DFT results

Ni3Al (Pm-3m), O migration by the interstitial mechanism, under 1 bar of O2, as if the solution stayed dilute and no compound formed; RPBE + harmonic transition-state theory on rescaled r²SCAN geometries and vibrations (remark: not checked against measurements; run without spin, though r2SCAN would give the crystal moments); log10 of the permeability in atoms/(m s) (100 °C) 7.4; log10 of the permeability in atoms/(m s) (400 °C) 12.0; log10 of the permeability in atoms/(m s) (800 °C) 14.2
NiAl (Pm-3m), interstitial F diffusion, F₂ atmosphere at 1 bar, treated as a dilute solid solution with no compound precipitation; r²SCAN + harmonic transition-state theory (remark: not checked against measurements); log10 of the permeability in atoms/(m s) (100 °C) 11.7; log10 of the permeability in atoms/(m s) (400 °C) 14.6; log10 of the permeability in atoms/(m s) (800 °C) 16.1
Ti₂N (P4₂/mnm), interstitial O diffusion, along [001], the fastest diffusion direction, p(H₂O) = p(H₂) = 1 bar, assuming a dilute solution and no compound formation; r²SCAN + harmonic transition-state theory (remark: not checked against measurements; one saddle of the network is mostly a move of host atoms, with an assumed prefactor; beyond the dilute limit, so only a formal value); log10 of the permeability in atoms/(m s) (100 °C) 40.3; log10 of the permeability in atoms/(m s) (400 °C) 31.2; log10 of the permeability in atoms/(m s) (800 °C) 27.2
Ag (Fm-3m), interstitial H diffusion, without tunneling correction, p(H₂) = 1 bar, dilute limit assumed, compound formation ignored; PBEsol + harmonic transition-state theory on rescaled r²SCAN geometries and vibrations (remark: the same calculation in r2SCAN missed its lab check on activation energies); log10 of the permeability in atoms/(m s) (100 °C) 10.6; log10 of the permeability in atoms/(m s) (400 °C) 14.5; log10 of the permeability in atoms/(m s) (800 °C) 16.4
Pt (Fm-3m), interstitial C diffusion, p(CH₄) = p(H₂) = 1 bar, assuming a dilute solution and no compound formation; PBEsol + harmonic transition-state theory on rescaled r²SCAN geometries and vibrations (remark: the same calculation in r2SCAN missed its lab check on diffusivities; run without spin, though r2SCAN would give the crystal moments); log10 of the permeability in atoms/(m s) (100 °C) -24.7; log10 of the permeability in atoms/(m s) (400 °C) -1.2; log10 of the permeability in atoms/(m s) (800 °C) 9.9
CoAl (Pm-3m), S migration by the interstitial mechanism, under 1 bar each of H2S and H2, as if the solution stayed dilute and no compound formed; r²SCAN+rVV10 + harmonic transition-state theory on rescaled r²SCAN geometries and vibrations (remark: not checked against measurements; run without spin, though r2SCAN would give the crystal moments; the small cell strains the interstitial, raising its energy; the small cell strains the saddle, raising its energy); log10 of the permeability in atoms/(m s) (100 °C) -70.0; log10 of the permeability in atoms/(m s) (400 °C) -30.0; log10 of the permeability in atoms/(m s) (800 °C) -11.3
Ni (Fm-3m), interstitial F diffusion, ferromagnetic, 1 bar F₂, assuming a dilute solution and no compound formation; PBEsol + harmonic transition-state theory on rescaled RPBE geometries and vibrations (remark: not checked against measurements); log10 of the permeability in atoms/(m s) (100 °C) -13.5; log10 of the permeability in atoms/(m s) (400 °C) 0.7; log10 of the permeability in atoms/(m s) (800 °C) 7.3
Ni₃Si (Pm-3m), interstitial B diffusion, p(B₂H₆) = p(H₂) = 1 bar, assuming a dilute solution and no compound formation; RPBE + harmonic transition-state theory on rescaled r²SCAN geometries and vibrations (remark: not checked against measurements); log10 of the permeability in atoms/(m s) (100 °C) 0.5
RuSi (Pm-3m), interstitial S diffusion, S₂ atmosphere at 1 bar, treated as a dilute solid solution with no compound precipitation; r²SCAN+rVV10 + harmonic transition-state theory on rescaled r²SCAN geometries and vibrations (remark: not checked against measurements; the small cell strains the interstitial, raising its energy; the small cell strains the saddle, raising its energy); log10 of the permeability in atoms/(m s) (100 °C) -79.0; log10 of the permeability in atoms/(m s) (400 °C) -36.0; log10 of the permeability in atoms/(m s) (800 °C) -16.0
Cu (Fm-3m), F migration by the interstitial mechanism, under 1 bar of F2, as if the solution stayed dilute and no compound formed; PBEsol + harmonic transition-state theory on rescaled r²SCAN geometries and vibrations (remark: not checked against measurements); log10 of the permeability in atoms/(m s) (100 °C) 6.3; log10 of the permeability in atoms/(m s) (400 °C) 11.6; log10 of the permeability in atoms/(m s) (800 °C) 14.2
Ru (P6₃/mmc), interstitial H diffusion, without tunneling correction, parallel to [001] (fastest direction), H₂ pressure of 1 bar, dilute-solution approximation, ignoring compound precipitation; RPBE + harmonic transition-state theory on rescaled r²SCAN geometries and vibrations (remark: the same calculation in r2SCAN missed its lab check on activation energies); log10 of the permeability in atoms/(m s) (100 °C) 6.3; log10 of the permeability in atoms/(m s) (400 °C) 12.1; log10 of the permeability in atoms/(m s) (800 °C) 14.7
W (Im-3m), interstitial C diffusion, p(CH₄) = p(H₂) = 1 bar, assuming a dilute solution and no compound formation; r²SCAN + harmonic transition-state theory (remark: this method missed its lab check on diffusivities); log10 of the permeability in atoms/(m s) (100 °C) -34.2; log10 of the permeability in atoms/(m s) (400 °C) -6.6; log10 of the permeability in atoms/(m s) (800 °C) 6.5
MoP (P-6m2), H migration by the interstitial mechanism, no tunneling, in the fastest direction, along [001], under 1 bar of H2, as if the solution stayed dilute and no compound formed; PBEsol + harmonic transition-state theory on rescaled r²SCAN geometries and vibrations (remark: not checked against measurements); log10 of the permeability in atoms/(m s) (100 °C) -3.0; log10 of the permeability in atoms/(m s) (400 °C) 6.9; log10 of the permeability in atoms/(m s) (800 °C) 11.6
Rh (Fm-3m), interstitial Cl diffusion, Cl₂ atmosphere at 1 bar, treated as a dilute solid solution with no compound precipitation; PBEsol + harmonic transition-state theory on rescaled r²SCAN geometries and vibrations (remark: not checked against measurements; the small cell strains the interstitial, raising its energy; the small cell strains the saddle, raising its energy); log10 of the permeability in atoms/(m s) (100 °C) -75.2; log10 of the permeability in atoms/(m s) (400 °C) -33.8; log10 of the permeability in atoms/(m s) (800 °C) -14.6
IrAl (Pm-3m), interstitial O diffusion, p(H₂O) = p(H₂) = 1 bar, assuming a dilute solution and no compound formation; r²SCAN + harmonic transition-state theory (remark: not checked against measurements; the real crystal is probably full of vacancies, unlike this ideal one); log10 of the permeability in atoms/(m s) (100 °C) -28.4; log10 of the permeability in atoms/(m s) (400 °C) -6.7; log10 of the permeability in atoms/(m s) (800 °C) 3.5
Os (P63/mmc), O migration by the interstitial mechanism, in the fastest direction, along [001], under 1 bar each of H2O and H2, as if the solution stayed dilute and no compound formed; r²SCAN + harmonic transition-state theory (remark: this method missed its lab check on diffusivities; reaching this path from the most stable site may cost more); log10 of the permeability in atoms/(m s) (100 °C) -66.9; log10 of the permeability in atoms/(m s) (400 °C) -28.1; log10 of the permeability in atoms/(m s) (800 °C) -10.0
TaN (P-6m2), interstitial B diffusion, at rest B takes a site of N and pushes that atom out, in the fastest direction, within the (001) plane, under 1 bar each of B2H6 and H2, as if the solution stayed dilute and no compound formed; r²SCAN+rVV10 + harmonic transition-state theory on rescaled r²SCAN geometries and vibrations (remark: not checked against measurements; reaching this path from the most stable site may cost more); log10 of the permeability in atoms/(m s) (100 °C) -53.8; log10 of the permeability in atoms/(m s) (400 °C) -17.5; log10 of the permeability in atoms/(m s) (800 °C) -0.5
ZrN (Fm-3m), interstitial F diffusion, F₂ atmosphere at 1 bar, treated as a dilute solid solution with no compound precipitation; r²SCAN + harmonic transition-state theory (remark: not checked against measurements); log10 of the permeability in atoms/(m s) (400 °C) 6.1; log10 of the permeability in atoms/(m s) (800 °C) 10.6
ScAl (Pm-3m), F migration by the interstitial mechanism, under 1 bar of F2, as if the solution stayed dilute and no compound formed; PBEsol + harmonic transition-state theory on rescaled r²SCAN geometries and vibrations (remark: not checked against measurements; beyond the dilute limit, so only a formal value); log10 of the permeability in atoms/(m s) (100 °C) 43.2; log10 of the permeability in atoms/(m s) (400 °C) 32.2; log10 of the permeability in atoms/(m s) (800 °C) 27.1
TiB₂ (P6/mmm), interstitial O diffusion, direction of highest diffusivity, in the (001) plane, exposed to O₂ at 1 bar, treated as a dilute solid solution with no compound precipitation; PBEsol + harmonic transition-state theory on rescaled r²SCAN geometries and vibrations (remark: not checked against measurements); log10 of the permeability in atoms/(m s) (100 °C) -25.4; log10 of the permeability in atoms/(m s) (400 °C) -6.4; log10 of the permeability in atoms/(m s) (800 °C) 2.5
OsAl (Pm-3m), interstitial F diffusion, F₂ atmosphere at 1 bar, treated as a dilute solid solution with no compound precipitation; PBEsol + harmonic transition-state theory on rescaled r²SCAN geometries and vibrations (remark: not checked against measurements); log10 of the permeability in atoms/(m s) (100 °C) -6.3; log10 of the permeability in atoms/(m s) (400 °C) 4.7; log10 of the permeability in atoms/(m s) (800 °C) 9.8
Ti (P6₃/mmc), interstitial N diffusion, ∥ [001] (fastest axis), P_N₂ = 1 bar, hypothetical dilute solid solution with no compound formed; RPBE + harmonic transition-state theory on rescaled r²SCAN geometries and vibrations (remark: the same calculation in r2SCAN missed its lab check on diffusivities; beyond the dilute limit, so only a formal value); log10 of the permeability in atoms/(m s) (100 °C) 33.3; log10 of the permeability in atoms/(m s) (400 °C) 26.6; log10 of the permeability in atoms/(m s) (800 °C) 23.6
Ir (Fm-3m), S migration by the interstitial mechanism, under 1 bar of S2, as if the solution stayed dilute and no compound formed; r²SCAN + harmonic transition-state theory (remark: not checked against measurements; the small cell strains the interstitial, raising its energy; the small cell strains the saddle, raising its energy); log10 of the permeability in atoms/(m s) (100 °C) -68.8; log10 of the permeability in atoms/(m s) (400 °C) -30.5; log10 of the permeability in atoms/(m s) (800 °C) -12.6
HfN (Fm-3m), interstitial O diffusion, O₂ atmosphere at 1 bar, treated as a dilute solid solution with no compound precipitation; PBEsol + harmonic transition-state theory on rescaled r²SCAN geometries and vibrations (remark: not checked against measurements; beyond the dilute limit, so only a formal value); log10 of the permeability in atoms/(m s) (100 °C) -11.4
ZrSi2 (Cmcm), H migration by the interstitial mechanism, no tunneling, in the fastest direction, along [100], under 1 bar of H2, as if the solution stayed dilute and no compound formed; r²SCAN+rVV10 + harmonic transition-state theory on rescaled r²SCAN geometries and vibrations (remark: not checked against measurements); log10 of the permeability in atoms/(m s) (100 °C) 1.9; log10 of the permeability in atoms/(m s) (400 °C) 9.7; log10 of the permeability in atoms/(m s) (800 °C) 13.4
Mo (Im-3m), N migration by the interstitial mechanism, under 1 bar each of NH3 and H2, as if the solution stayed dilute and no compound formed; RPBE + harmonic transition-state theory on rescaled r²SCAN geometries and vibrations (remark: the same calculation in r2SCAN missed its lab check on diffusivities); log10 of the permeability in atoms/(m s) (100 °C) -6.0; log10 of the permeability in atoms/(m s) (400 °C) 7.3; log10 of the permeability in atoms/(m s) (800 °C) 13.6
NbN (P-6m2), interstitial H diffusion, without tunneling correction, parallel to [001] (fastest direction), H₂ pressure of 1 bar, dilute-solution approximation, ignoring compound precipitation; PBEsol + harmonic transition-state theory on rescaled r²SCAN geometries and vibrations (remark: not checked against measurements); log10 of the permeability in atoms/(m s) (100 °C) -6.6; log10 of the permeability in atoms/(m s) (400 °C) 5.2; log10 of the permeability in atoms/(m s) (800 °C) 10.6
AuAl2 (Fm-3m), C migration by the interstitial mechanism, under 1 bar each of CH4 and H2, as if the solution stayed dilute and no compound formed; RPBE + harmonic transition-state theory on rescaled r²SCAN geometries and vibrations (remark: not checked against measurements); log10 of the permeability in atoms/(m s) (100 °C) -37.7; log10 of the permeability in atoms/(m s) (400 °C) -8.1; log10 of the permeability in atoms/(m s) (800 °C) 5.9
Ta2N (P-31m), H migration by the interstitial mechanism, no tunneling, in the fastest direction, within the (001) plane, under 1 bar of H2, as if the solution stayed dilute and no compound formed; r²SCAN + harmonic transition-state theory (remark: not checked against measurements; reaching this path from the most stable site may cost more); log10 of the permeability in atoms/(m s) (100 °C) 8.1; log10 of the permeability in atoms/(m s) (400 °C) 12.8; log10 of the permeability in atoms/(m s) (800 °C) 15.0
IrO₂ (P4₂/mnm), interstitial H diffusion, without tunneling correction, parallel to [001] (fastest direction), H₂ pressure of 1 bar, dilute-solution approximation, ignoring compound precipitation; r²SCAN + harmonic transition-state theory (remark: not checked against measurements); log10 of the permeability in atoms/(m s) (100 °C) 6.3; log10 of the permeability in atoms/(m s) (400 °C) 12.2; log10 of the permeability in atoms/(m s) (800 °C) 14.9
Al (Fm-3m), interstitial F diffusion, p(HF) = p(H₂) = 1 bar, assuming a dilute solution and no compound formation; PBEsol + harmonic transition-state theory on rescaled r²SCAN geometries and vibrations (remark: not checked against measurements); log10 of the permeability in atoms/(m s) (100 °C) 2.7; log10 of the permeability in atoms/(m s) (400 °C) 9.6; log10 of the permeability in atoms/(m s) (800 °C) 12.9
RuAl (Pm-3m), interstitial O diffusion, O₂ atmosphere at 1 bar, treated as a dilute solid solution with no compound precipitation; PBEsol + harmonic transition-state theory on rescaled r²SCAN geometries and vibrations (remark: not checked against measurements; beyond the dilute limit, so only a formal value); log10 of the permeability in atoms/(m s) (100 °C) 8.0; log10 of the permeability in atoms/(m s) (400 °C) 12.5; log10 of the permeability in atoms/(m s) (800 °C) 14.7